Crystal & Symmetry & Case & Functional & Remark & Result \\
\hline
RuTi & No. 221 & Cr substitutional on Ti, rich limits set by the pure elements or spontaneous vacancies, ignoring other compounds & r2SCAN & not checked against measurements & Cr impurity formation energy in the Ru-rich limit, referenced to bulk Cr 0.36 eV; Cr impurity formation energy in the Ti-rich limit, referenced to bulk Cr 2.06 eV \\
rhodium silicide & No. 62 & W at an interstitial site & optB86b-vdW on r2SCAN geometries & not checked against measurements; it pushes an atom of Rh off its site & dissolution energy of W, referenced to bulk W 4.42 eV \\
Sb_i in amorphous La$_{2}$O$_{3}$ & - & charge -1, Fermi level at mid-gap, mean over cells' lowest sites & HSE06 on r2SCAN geometries & not checked against measurements; a learned potential made the glass; the glass settled further in some cells; this method may prefer other sites & solution energy (atomic Sb reference) -1.17 eV \\
Sn_i in amorphous Zr$_{2}$Al$_{2}$O$_{7}$ & - & charge +3, Fermi level at mid-gap, mean over cells' lowest sites & HSE06 on r2SCAN geometries & not checked against measurements; a learned potential made the glass & solution energy (atomic Sn reference) -1.38 eV \\
Pd2Si & P-62m & interstitial Ta & PBEsol on r2SCAN geometries & not checked against measurements & dissolution energy of Ta, referenced to bulk Ta 1.52 eV \\
Hf_i in amorphous Ni$_{60}$Nb$_{40}$ & - & relaxed from the largest voids, mean over sites & PBEsol on r2SCAN geometries & not checked against measurements; a learned potential made the glass & E$_{sol}$ (ref. bulk Hf) 0.64 eV; dissolution energy at the saddle point of the lowest-barrier hop, relative to bulk Hf 2.59 eV \\
tantalum hemicarbide & No. 164 & Zn substitutional on C & r2SCAN & not checked against measurements & Zn impurity formation energy, referenced to bulk Zn and diamond 6.21 eV \\
Hf_i in amorphous Ti$_{38}$B$_{25}$N$_{37}$ & - & relaxed from the largest voids, mean over sites & PBEsol on r2SCAN geometries & not checked against measurements; a learned potential made the glass & E$_{sol}$ (ref. bulk Hf) -1.78 eV \\
RuSi & Pm-3m & Y on Ru's site & r2SCAN & not checked against measurements; may not be converged with the cell's size & heat of solution of yttrium (references: bulk Y and bulk Ru) 4.09 eV \\
titanium aluminide & No. 123 & Cl at an interstitial site, most stable site, Cl next to 1 Al and 4 Ti, host Al displaced off the lattice sites, Cl taken from HCl with release of H2 & RPBE on rescaled r2SCAN geometries & not checked against measurements; run without spin, though r2SCAN would give the crystal moments & E$_{sol}$ (no ZPE) 3.21 eV; impurity solution energy after r2SCAN zero-point correction 3.23 eV \\
HfC & Fm-3m & interstitial Ta & RPBE on r2SCAN geometries & not checked against measurements & dissolution energy of Ta, referenced to bulk Ta 9.45 eV \\
nickel monosilicide & No. 62 & Sb substitutional on Si, rich limits set by the pure elements or spontaneous vacancies, ignoring other compounds & r2SCAN & not checked against measurements & Sb impurity formation energy in the Ni-rich limit, referenced to bulk Sb 0.75 eV; Sb impurity formation energy in the Si-rich limit, referenced to bulk Sb 1.70 eV \\
Al & Fm-3m & interstitial I, most stable site, I takes a site of Al and pushes that atom out, I next to 13 Al, host Al displaced off the lattice sites, I taken from I2 gas & r2SCAN+rVV10 on rescaled r2SCAN geometries & not checked against measurements; the small cell strains the interstitial, raising its energy & E$_{sol}$ (no ZPE) 6.32 eV; impurity solution energy after r2SCAN zero-point correction 6.34 eV \\
non-crystalline Ga$_{2}$O$_{3}$ & - & one triplet O2 molecule, at one cell's lowest site, centred 0.79 Å from the nearest atom of the undisturbed glass, closest contact O to O 2.45 Å & rev-vdW-DF2 on r2SCAN+rVV10 geometries & not checked against measurements; a learned potential made the glass; bonds of the glass change; the search can miss sites where the gas takes an electron or reacts & insertion energy (from the gas phase, negative when bound) 0.87 eV \\
Ni_i in amorphous La$_{2}$O$_{3}$ & - & charge +3, Fermi level at mid-gap, mean over cells' lowest sites & DD-PBE0 on r2SCAN geometries & not checked against measurements; a learned potential made the glass; the glass settled further in some cells & solution energy (atomic Ni reference) -2.26 eV \\
Ta$_{2}$AlC & No. 194 & Hf substitutional on Al & PBEsol on r2SCAN geometries & not checked against measurements & heat of solution of hafnium (references: bulk Hf and bulk Al) 0.78 eV \\
NbN & P-6m2 & interstitial Re & PBEsol on r2SCAN geometries & not checked against measurements & dissolution energy of Re, referenced to bulk Re 12.38 eV \\
tantalum disilicide & No. 180 & Cl at a vacancy trap on the Ta sublattice, Cl next to 5 Si and 1 Ta, including the vacancy's formation, Cl taken from Cl2 gas, removed Ta referred to the pure element & RPBE on rescaled r2SCAN geometries & not checked against measurements & E$_{sol}$ (no ZPE) 5.75 eV; impurity solution energy after r2SCAN zero-point correction 5.78 eV \\
WN & Pm-3m & interstitial Ga & r2SCAN & not checked against measurements & dissolution energy of Ga, referenced to bulk Ga 1.34 eV \\
platinum dialuminide & No. 225 & Ge substitutional on Pt, rich limits set by the pure elements or spontaneous vacancies, ignoring other compounds & RPBE on r2SCAN geometries & not checked against measurements & Ge impurity formation energy in the Pt-rich limit, referenced to bulk Ge 2.01 eV; Ge impurity formation energy in the Al-rich limit, referenced to bulk Ge -0.63 eV \\
Mg interstitial defect in hydrogenated a-C with 36 at.% H & - & charge +1, Fermi level at mid-gap, mean over cells' lowest sites & HSE06 on r2SCAN geometries & not checked against measurements; the glass is a bond-switching model; charge or spin leaves the guest in some cells & solution energy (atomic Mg reference) 0.36 eV \\
niobium diboride & No. 191 & Rh substitutional on Nb & optB86b-vdW on r2SCAN geometries & not checked against measurements & heat of solution of rhodium (references: bulk Rh and bulk Nb) 2.43 eV \\
Nb_i in amorphous InGaZnO$_{4}$ & - & charge +5, Fermi level at mid-gap, mean over cells' lowest sites & PBEsol on r2SCAN geometries & not checked against measurements; a learned potential made the glass & E$_{sol}$ (ref. bulk Nb) -6.72 eV; solution energy (atomic Nb reference) -14.42 eV \\
ZrSi2 & Cmcm & interstitial He, most stable site, He next to 5 Si, He taken from He gas & r2SCAN+rVV10 on rescaled r2SCAN geometries & not checked against measurements & E$_{sol}$ (no ZPE) 3.11 eV; impurity solution energy after r2SCAN zero-point correction 3.23 eV \\